Simulation summary

Within GGA-PBEsol, nickel incorporated on the gallium sublattice in L12 GaFe3 (1 in 8) is found to have a lattice constant a of 3.584 Å, a mean distance from the doped site to its 12 nearest neighbours of 2.514 Å and a change in volume per atom of -1.215 %.

rhombohedral AuMg2Ba [R3m] was studied in r²SCAN, where its lattice constant a equals 4.830 Å, its lattice constant c equals 18.00 Å, its density equals 5.246 g/cm³, its mean distance to the nearest neighbour equals 2.962 Å and its shortest distance between two atoms equals 2.789 Å.

MgAg2TiS4 [I-4] was studied in HSE06, where its lattice constant a equals 5.770 Å, its lattice constant c equals 11.02 Å, its density equals 3.767 g/cm³, its mean distance to the nearest neighbour equals 2.368 Å and its shortest distance between two atoms equals 2.268 Å.

Within r²SCAN, Ti2TaNb8 [C2/m] is found to have a lattice constant a of 13.50 Å, a lattice constant b of 4.720 Å, a lattice constant c of 7.116 Å, a density of 8.628 g/cm³, a mean distance to the nearest neighbour of 2.770 Å and a β of the conventional cell of 120.0 °.

NbCoCuIn [F-43m] was studied in r²SCAN, where its lattice constant a equals 6.165 Å.

Boron incorporated on the aluminum sublattice in 2H-AlAgO2 (1 in 8) was studied in r²SCAN, where its lattice constant a equals 2.896 Å, its lattice constant c equals 12.30 Å, its mean distance from the doped site to its 6 nearest neighbours equals 1.951 Å and its change in volume per atom equals 0.940 %.

Ge substituting for As in Ag2ZnAsS4 [I-4] (1 in 4) was studied in r²SCAN, where its lattice constant a equals 5.804 Å, its lattice constant c equals 10.47 Å, its mean distance from the doped site to its 4 nearest neighbours equals 2.242 Å and its change in volume per atom equals -0.871 %.

Within r²SCAN, iridium incorporated on the cobalt sublattice (site 5 of 7) in orthorhombic Ni5Pd4Co7 [Pmm2] (7.14% Ir) is found to have a lattice constant a of 2.594 Å, a lattice constant b of 4.186 Å, a lattice constant c of 17.70 Å, a mean distance from the doped site to its 12 nearest neighbours of 2.598 Å and a change in volume per atom of 1.312 %.

orthorhombic Ni4Ru [Immm] was studied in GGA-PBEsol, where its lattice constant a equals 2.511 Å, its lattice constant b equals 3.534 Å, its lattice constant c equals 12.38 Å, its density equals 10.15 g/cm³, its mean distance to the nearest neighbour equals 2.449 Å and its shortest distance between two atoms equals 2.440 Å.

Within GGA-PBEsol, hexagonal Ga3MnLa3Ge2 [P-62m] (remark: not the ground state) is found to have a lattice constant a of 7.189 Å, a lattice constant c of 4.330 Å, a density of 7.078 g/cm³, a mean distance to the nearest neighbour of 2.813 Å and a shortest distance between two atoms of 2.710 Å.

Nitrogen incorporated on the oxygen sublattice in cubic Cu3Ru4O12 [Im-3] (1 in 24) was studied in r²SCAN, where its lattice constant a equals 7.305 Å, its mean distance from the doped site to its 3 nearest neighbours equals 1.861 Å and its change in volume per atom equals -0.004 %.

tetragonal RuCrNb2N2 [P4mm] was studied in r²SCAN, where its lattice constant a equals 3.026 Å, its lattice constant c equals 7.540 Å, its density equals 8.821 g/cm³, its mean distance to the nearest neighbour equals 2.077 Å and its shortest distance between two atoms equals 1.991 Å.

Within r2SCAN+D3(BJ), monoclinic TiZrHfTe6 [Cm] is found to have a lattice constant a of 20.33 Å, a lattice constant b of 3.908 Å, a lattice constant c of 6.661 Å, a density of 6.796 g/cm³, a mean distance to the nearest neighbour of 2.826 Å and a β of the conventional cell of 90.14 °.

Within r²SCAN, nitrogen incorporated on the phosphorus sublattice in tetragonal GaP [P4_2/mnm] (1 in 16) is found to have a lattice constant a of 6.577 Å, a lattice constant c of 3.814 Å, a mean distance from the doped site to its 4 nearest neighbours of 2.046 Å and a change in volume per atom of -3.340 %.

tetragonal W5GeSi9 [I4mm] was studied in r²SCAN, where its lattice constant a equals 3.223 Å and its lattice constant c equals 39.21 Å.

Within r²SCAN, orthorhombic Cu2SiSe3 [Cmc2_1] is found to have a lattice constant a of 11.56 Å, a lattice constant b of 6.717 Å and a lattice constant c of 6.399 Å.

monoclinic SbSI [C2/m] was studied in r2SCAN+D3(BJ), where its lattice constant a equals 12.67 Å, its lattice constant b equals 4.074 Å and its lattice constant c equals 8.916 Å.

Within r²SCAN, cubic InCu4Sb [F-43m] is found to have a lattice constant a of 7.171 Å, a density of 8.840 g/cm³, a mean distance to the nearest neighbour of 2.678 Å and a mean distance from Cu to its 6 nearest neighbours of 2.535 Å.

tetragonal MoWTaSi6 [I4mm] was studied in r²SCAN, where its lattice constant a equals 3.224 Å, its lattice constant c equals 23.80 Å, its density equals 8.449 g/cm³, its mean distance to the nearest neighbour equals 2.612 Å and its shortest distance between two atoms equals 2.579 Å.

Within HSE06, lead incorporated on the germanium sublattice in tetragonal SnBe2GeP4 [I-4] (1 in 4) is found to have a lattice constant a of 5.315 Å, a lattice constant c of 10.70 Å, a mean distance from the doped site to its 4 nearest neighbours of 2.550 Å and a change in volume per atom of 2.155 %.

Within GGA-PBEsol, rhombohedral PtIrSr2 [R3m] is found to have a lattice constant a of 4.373 Å, a lattice constant c of 23.77 Å, a density of 7.120 g/cm³, a mean distance to the nearest neighbour of 2.842 Å and a mean distance from Pt to its 3 nearest neighbours of 2.525 Å.

Within r²SCAN, selenium incorporated on the sulfur sublattice (next to 3 Mg and 1 Zn) in orthorhombic Zn3Mg2S5 [Imm2] (1 in 15) is found to have a lattice constant a of 3.892 Å, a lattice constant b of 19.60 Å, a lattice constant c of 5.499 Å, a mean distance from the doped site to its 4 nearest neighbours of 2.502 Å and a change in volume per atom of 0.976 %.

monoclinic Ga4InN5 [Cm] was studied in r²SCAN, where its lattice constant a equals 10.78 Å, its lattice constant b equals 3.241 Å and its lattice constant c equals 7.971 Å.

Within GGA-PBEsol, gold incorporated on the nickel sublattice (next to 4 Ni, 4 Pd and 4 Pt) in orthorhombic Ni4Pd2PtFe [Pmmm] (1 in 16) is found to have a lattice constant a of 3.614 Å, a lattice constant b of 3.722 Å, a lattice constant c of 7.426 Å, a mean distance from the doped site to its 12 nearest neighbours of 2.699 Å and a change in volume per atom of 1.824 %.

Within r²SCAN, bismuth incorporated on the silicon sublattice in tetragonal WSi [P4/nmm] (1 in 16) is found to have a lattice constant a of 3.201 Å, a lattice constant c of 5.623 Å, a mean distance from the doped site to its 14 nearest neighbours of 2.890 Å and a change in volume per atom of 2.921 %.

Arsenic incorporated on the nitrogen sublattice (next to 2 Sc and 3 Y) in orthorhombic Sc2YN3 [Cmcm] (1 in 18) was studied in HSE06, where its lattice constant a equals 11.68 Å, its lattice constant b equals 6.470 Å, its lattice constant c equals 4.839 Å, its mean distance from the doped site to its 5 nearest neighbours equals 2.574 Å and its change in volume per atom equals 4.753 %.

Within r²SCAN, zinc incorporated on the manganese sublattice (site 2 of 3) in monoclinic CrMn4O8 [C2/m] (1 in 8) (remark: not the ground state) is found to have a lattice constant a of 10.28 Å, a lattice constant b of 5.718 Å, a lattice constant c of 6.007 Å, a mean distance from the doped site to its 6 nearest neighbours of 2.146 Å and a change in volume per atom of -1.094 %.

Within r²SCAN, Si substituting for Ga (site 2 of 3) in Ga3Al5As7Sb [Cm] (1 in 6) is found to have a lattice constant a of 13.37 Å, a lattice constant b of 4.107 Å, a lattice constant c of 13.95 Å, a mean distance from the doped site to its 4 nearest neighbours of 2.398 Å and a change in volume per atom of -0.199 %.

Bismuth incorporated on the tin sublattice (site 1 of 3) in trigonal Sn3HfS3Se5 [P3m1] (1 in 9) was studied in r2SCAN+D3(BJ), where its lattice constant a equals 3.765 Å, its lattice constant c equals 24.54 Å, its mean distance from the doped site to its 6 nearest neighbours equals 2.783 Å and its change in volume per atom equals 1.062 %.

Mn substituting for Ag in AgInSe2 [R-3m] (25% Mn) was studied in r²SCAN, where its lattice constant a equals 3.978 Å, its lattice constant c equals 19.65 Å, its mean distance from the doped site to its 6 nearest neighbours equals 2.772 Å and its change in volume per atom equals -0.540 %.

Within r²SCAN, strontium incorporated on the lanthanum sublattice (site 1 of 2) in hexagonal MnLa4OSe6 [P6_3mc] (1 in 8) is found to have a lattice constant a of 9.844 Å, a lattice constant c of 7.070 Å, a mean distance from the doped site to its nearest neighbour of 2.535 Å and a change in volume per atom of 0.157 %.

Within r²SCAN, selenium incorporated on the sulfur sublattice in cubic Sc3MgS [Pm-3m] (12.5% Se) is found to have a lattice constant a of 4.891 Å, a mean distance from the doped site to its 6 nearest neighbours of 2.506 Å and a change in volume per atom of 1.270 %.